First-principles data

r2SCAN with HSE06 band edges gives a Se-site vacancy in tetragonal AgCuCdSiSe₄ (No. 82) an unpaired electron count at charge +2 of 0.00, an unpaired electron count at charge 0 of 0.00 and an unpaired electron count at charge -1 of 1. r2SCAN+rVV10 predicts that a random alloy of CdSe0.25Te0.75 (P63mc) has a mixing enthalpy of 7.9 meV/atom, an enthalpic interaction parameter of 0.085 eV per shared site, a crystal density of 5.74 g/cm^3 and a deviation from Vegard's law, (V − V_Vegard)/V_Vegard of -0.2 %. Experimentally, Fe2O3 (hematite, R-3c) has a density of 5200 kg/m³ (293 K). r2SCAN+U predicts that bixbyite-type iron sesquioxide has an energy above hull (E_hull) of 39 meV/atom and a crystal density of 5.07 g/cm^3. r²SCAN gives the (010) surface of Sr2LaSbO6 (P21/c) (ending in O over O and SrO, from the bulk band edges) an E_vac − E_VBM of 6.0 eV. r2SCAN+rVV10 with HSE06 band edges predicts that Mg on In's site in InAsS3 (Pnma) (in the growth that favours it most) has a defect formation energy at the valence band maximum (q = +1) of 0.44 eV and a defect formation energy at the valence band maximum (q = -1) of 1.76 eV. r2SCAN with HSE06 band edges predicts that Se replacing P in tetragonal zinc tetraphosphide (ZnP₄) (No. 92) (on the 8b lattice site at 0.01, 0.9, 0.13) (remark: further charges may be stable) has a (+/-) thermodynamic transition level above the valence band edge of 1.11 eV and a (+/-) thermodynamic transition level below the conduction band edge of 0.44 eV. r2SCAN with HSE06 band edges gives Se on the Zn site in monoclinic Zn₃SeS₂ (No. 9) (site 4a: 0.02 0.41 0.01) a (2+/+) thermodynamic transition level above the valence band edge of 0.29 eV, a (2+/+) thermodynamic transition level below the conduction band edge of 2.69 eV, a (+/0) thermodynamic transition level above the valence band edge of 0.90 eV, a (+/0) thermodynamic transition level below the conduction band edge of 2.08 eV, a (0/-) thermodynamic transition level above the valence band edge of 2.00 eV and a (0/-) thermodynamic transition level below the conduction band edge of 0.99 eV. HSE gives the (111) face of orthorhombic scandium tungsten oxide (ScWO₄) (No. 65) (outermost layer 2 O, subsurface ScW, from the bulk band edges) an E_vac − E_VBM of 5.3 eV.